Computed values

Crystal  Symmetry  Case  Method  Theoretical electronic band gap [eV]  observed
beryllium telluride  F4̄3m, #216  -  HSE06  2.62  band gap 2.8 eV
K4BeP2  R-3m  -  PBEsol  1.16  -
InScN2  P-4m2  on the lattice of InGaN2  PBEsol  1.44  -
rocksalt sodium iodide  -  -  GW (G0W0@PBE)  5.85  band gap 5.9 eV (rock salt, mostly low-temperature values)